When a 2D slab of BiSb5Se3Te6 (uniaxially strained by -0.75% along a shortest lattice vector) is calculated with CHGNet 0.3.0 (machine-learned potential), the E_strained − E_unstrained is 0.075 meV per atom and the in-plane uniaxial stress (+ tensile, − compressive) is -0.083 N/m.